DFT results

compound	space group	theory	result
Sc3MgO	Cm	DFT (r2SCAN)	ρ × λ (worst axis) 43.3 ×10⁻¹⁶ Ω m²; current spin polarisation P 25 %
orthorhombic Mg3Ga2	No. 71	DFT (r2SCAN)	interband contribution to ε2 at 0.5 eV 48; interband contribution to ε2 at 0.75 eV 20; interband contribution to ε2 at 1 eV 19; interband contribution to ε2 at 1.25 eV 13; interband contribution to ε2 at 1.5 eV 21; interband contribution to ε2 at 2 eV 42
monoclinic CaCuMnSe3	No. 11	DFT (r2SCAN)	m(Cu) -0.07 μ_B; m(Mn) 4.07 μ_B
tetragonal CaSc2Ga9	No. 123	DFT (r2SCAN)	nearest-neighbour spacing d(Ga–Ga) 2.87 Å; nearest-neighbour Sc–Ga distance 2.87 Å; nearest-neighbour Ca–Ga distance 2.93 Å
Y3ZnN	Pnma	DFT (r2SCAN)	nearest-neighbour Y–N distance 2.40 Å; nearest-neighbour Y–Zn distance 2.86 Å
orthorhombic CaPdO3	No. 74	r2SCAN shifted to the HSE06 gap	refractive index along the a axis at 589 nm 4.33; index of refraction along b at a wavelength of 589 nm 4.35; n (E ∥ c, λ = 589 nm) 4.95
hexagonal Zr4CuSnC2	No. 187	DFT (r2SCAN)	zz component of the C electric-field-gradient tensor in its principal axis system 0.14 ×10²¹ V/m²; C-site field-gradient asymmetry parameter 0.00
rhombohedral Mg4Pt5Sn6	No. 160	DFT (r2SCAN)	CIE 1976 lightness 82; a* 2; yellowness (b*) 26; C* (CIELAB color) 26
monoclinic PuCI	No. 12	r2SCAN+rVV10	E_form -0.9 eV/atom
orthorhombic Ba2AgAs3	No. 69	r2SCAN+rVV10	Ba 5p PDOS per atom integrated over occupied states 6.0; EF-referenced center of mass of the occupied Ba 5p partial DOS -13.72 eV; Ag 4d PDOS per atom integrated over occupied states 9.8; EF-referenced center of mass of the occupied Ag 4d partial DOS -5.37 eV; As 4s PDOS per atom integrated over occupied states 1.8; EF-referenced center of mass of the occupied As 4s partial DOS -10.74 eV
rhombohedral TlLaTeS	No. 166	r2SCAN+rVV10	hole eff. mass (ab plane) 0.55 m_0; effective hole mass along the crystallographic c axis 0.58 m_0
trigonal CaZnO2	No. 152	DFT (r2SCAN)	hole eff. mass (ab plane) 6.1 m_0; effective hole mass along the crystallographic c axis 6.0 m_0
triclinic C26H20B2Cl2N4O4	No. 2	r2SCAN+rVV10	ΔE_hull 270 meV/atom; atomization energy per atom 5.29 eV/atom; mass density 1.54 g/cm3
K2PuSi2O6	R-3m	hybrid DFT (HSE06)	calculated E_gap 2.8 eV
triclinic CuGaCOCl4	No. 2	r2SCAN+rVV10	bulk elastic modulus 12 GPa
tetragonal Cu2CrTe4	No. 121	r2SCAN+rVV10	volume dependence of the magnetic moment, ∂ln m/∂ln V 0.08; bulk modulus of elasticity 26.4 GPa